Simulation summary

Calculations on a (20-1) slab of Mg<sub>2</sub>RhSi<sub>2</sub> (C2/m, #12) with r2SCAN yield a surface energy γ of 1.04 J m⁻².